DFT results

r²SCAN+D3(BJ) run on Pt1 S2 Sn1 Te2 (P2/m) finished: shortest Te–X distance (X in the first shell) = 2.686 Å, maximum first-shell Te–neighbour separation r_max = 2.854 Å
DFT-r2SCAN run on Cd2 Cs2 Sn1 Te4 (C2/m) finished: shortest Te–X distance (X in the first shell) = 2.769 Å, maximum first-shell Te–neighbour separation r_max = 3.331 Å